1. SiO2 on Si(111), O atom (bonded to 2 Si at 1.62 to 1.64 Å with an angle of 153°; 1.9 Å from the defect's centre; 1.0 Å into the amorphous SiO2 from the interface) at a Si vacancy (charge -1; spin moment 1 μB; 0.9 Å into the Si from the interface) in a stack: PBEsol ΔSCF on HSE06 geometries (remark: atoms' shifts narrowly missed their lab check; one small model of the interface; the mean of any spin-split line; the carrier is trapped on other atoms nearby) core-level O 1s binding-energy shift (relative to the mean line inside the amorphous SiO2 without the defect) -1.17 eV
2. In-Ga-Zn oxide (amorphous, 3:1:2 metal atomic ratio), hydroxyl's O at interstitial H (charge -1; with two electrons trapped on metals): LAK ΔSCF on r²SCAN geometries (remark: a learned potential made the glass; without the cell's charged background, about 0.2 eV higher per unit of positive charge; most sites may ionize in a larger cell; some sites aren't minima in HSE06; some sites include a lasting rearrangement of the glass; most sites are probably less stable than at charge +1) core-level O 1s binding-energy shift (relative to its element's mean in the defect-free film, mean over the 3 sites where it's bonded to 1 In and 2 Zn) 1.04 eV
3. In-Ga-Zn oxide (amorphous, 2:3:1 metal atomic ratio), O atom (of those within 4 Å) whose 1s level changes most at an O vacancy holding one H (charge -1; with two electrons trapped on metals): r²SCAN ΔSCF (remark: not checked against measurements; a learned potential made the glass; without the cell's charged background, about 0.2 eV higher per unit of positive charge; some sites may ionize in a larger cell; some sites aren't minima in HSE06; some sites include a lasting rearrangement of the glass; most sites are probably less stable than at charge +1) core-level O 1s binding-energy shift (relative to its element's mean in the defect-free film, mean over 30 sites) -0.30 eV, core-level O 1s binding-energy shift (relative to its element's mean in the defect-free film, lowest of 30 sites) -1.21 eV, core-level O 1s binding-energy shift (relative to its element's mean in the defect-free film, highest of 30 sites) 0.83 eV, core-level O 1s binding-energy shift (relative to its element's mean in the defect-free film, mean over the 4 sites where it's bonded to 2 In and 1 Ga) -0.35 eV, core-level O 1s binding-energy shift (relative to its element's mean in the defect-free film, mean over the 3 sites where it's bonded to 2 In and 2 Ga) 0.32 eV, core-level O 1s binding-energy shift (relative to its element's mean in the defect-free film, mean over the 6 sites where it's bonded to 2 In, 1 Ga and 1 Zn) -0.31 eV
4. In-Ga-Zn oxide (amorphous, 1:2:1 metal atomic ratio), O atom (neighbours Ga at 1.81 Å (which has 4 O), Zn at 1.95 Å (4 O), In at 2.19 Å (6 O)), undefected host, quenched structure no. 7: LAK ΔSCF on r²SCAN geometries (remark: not checked against measurements; a learned potential made the glass) core-level O 1s binding-energy shift (relative to its element's mean in the defect-free film) -0.37 eV
5. SiO2 on InGaZnO4 (both amorphous), O atom (bonded to 1 H at 1.04 Å and 2 Ga at 1.84 to 1.98 Å; bonded to the added H; 4.6 Å into the amorphous InGaZnO4 from the interface) at a Ga vacancy with added 3 H (charge 0; 3.0 Å into the amorphous InGaZnO4 from the interface) in a stack: r²SCAN ΔSCF on HSE06 geometries (remark: atoms' shifts narrowly missed their lab check; one small model of the interface; includes a wider rearrangement of the stack; an unsure alignment; atoms move off their sites) core-level O 1s binding-energy shift (relative to the mean line inside the amorphous InGaZnO4 without the defect) 0.95 eV
6. Ga-Zn-O in the amorphous phase (Ga:Zn at. ratio 1:1), O atom (neighbours Ga at 1.83 Å (which has 4 O), Zn at 1.92 Å (4 O), Zn at 2.00 Å (3 O); 3.23 Å from the defect) at an O vacancy (charge 0; the missing O was bonded to 4 Zn; nearest metals Zn at 1.8 Å, Zn at 1.8 Å, Zn at 1.9 Å, Zn at 3.0 Å and Ga at 3.3 Å): r²SCAN ΔSCF (remark: not checked against measurements; a learned potential made the glass) core-level O 1s binding-energy shift (relative to its element's mean in the defect-free film) -0.69 eV
7. amorphous Al2O3 on amorphous InGaZnO4, O atom (bonded to 1 H at 0.96 Å, 1 Ga at 2.07 Å, 1 In at 2.21 Å and 1 Zn at 2.29 Å; bonded to the added H; 0.9 Å into the amorphous InGaZnO4 from the interface) at an O vacancy with added H (charge +3; 0.4 Å into the amorphous InGaZnO4 from the interface) in a stack: r²SCAN ΔSCF on HSE06 geometries (remark: atoms' shifts narrowly missed their lab check; one small model of the interface; includes a wider rearrangement of the stack; an unsure alignment; atoms move off their sites; the passivant doesn't stay bonded at the defect) core-level O 1s binding-energy shift (relative to the same atom without the defect) 2.61 eV
8. adsorbate-free Al(111), O atom (in CO; bonded to C) of the adsorbed product of the step CoCp(CO)2 → Co(C5H5)(CO)* + CO*, surface concentration Γ = 0.91 nm⁻²: RPBE ΔSCF on r²SCAN+rVV10 geometries (remark: not checked against measurements; the product may have lower forms) core-level O 1s binding-energy shift (relative to O bonded to C in gaseous CoCp(CO)2, after adding the adsorbate-free surface's work function) -2.37 eV
9. non-crystalline In2O3, O atom (neighbours In at 2.00 Å (which has 5 O), In at 2.07 Å (5 O), In at 2.12 Å (5 O)), undefected host, quenched structure no. 5: r²SCAN ΔSCF (remark: not checked against measurements; a learned potential made the glass) core-level O 1s binding-energy shift (relative to its element's mean in the defect-free film) -0.06 eV
10. In-Zn-O in the amorphous phase (In:Zn at. ratio 1:2), O atom (of a hydroxyl; neighbours Zn at 1.97 Å (which has 4 O), Zn at 2.13 Å (5 O), In at 2.41 Å (6 O); H at 0.972 Å; 0.97 Å from the defect) at interstitial H (charge -1; as a hydroxyl; nearest metals Zn at 2.5 Å, Zn at 2.5 Å, In at 2.7 Å, In at 2.9 Å and Zn at 3.0 Å): r²SCAN ΔSCF (remark: a learned potential made the glass; it may ionize in a larger cell; metals trap two of the electrons, and in HSE06 such forms are almost never as stable as charge +1; includes a lasting rearrangement of the glass; without the cell's charged background, about 0.2 eV higher per unit of positive charge) core-level O 1s binding-energy shift (relative to its element's mean in the defect-free film) 2.02 eV
11. amorphous HfO2 on amorphous SiO2, O atom (bonded to 1 H at 0.97 Å and 3 Hf at 2.27 to 2.39 Å; bonded to the added H; 2.3 Å into the amorphous HfO2 from the interface) at an O vacancy with added 2 H (charge +4; 0.3 Å into the amorphous HfO2 from the interface) in a stack: PBEsol ΔSCF on HSE06 geometries (remark: atoms' shifts narrowly missed their lab check; one small model of the interface; includes a wider rearrangement of the stack; an unsure alignment; the passivant doesn't stay bonded at the defect) core-level O 1s binding-energy shift (relative to the mean line inside the amorphous HfO2 without the defect) 2.64 eV, initial-state part of the O 1s shift (relative to the mean line inside the amorphous HfO2 without the defect) 1.87 eV, final-state (screening) part of the O 1s shift (relative to the mean line inside the amorphous HfO2 without the defect) 0.77 eV
12. Al2O3 on InGaZn4O7 (both amorphous), O atom (bonded to 3 Al at 1.79 to 1.87 Å; 2.1 Å from the defect's centre; 2.0 Å into the amorphous Al2O3 from the interface) at an O vacancy with added 2 H (charge +2; 1.2 Å into the amorphous Al2O3 from the interface) in a stack: r²SCAN ΔSCF on HSE06 geometries (remark: atoms' shifts narrowly missed their lab check; one small model of the interface; includes a wider rearrangement of the stack) core-level O 1s binding-energy shift (relative to the mean line inside the amorphous Al2O3 without the defect) 0.36 eV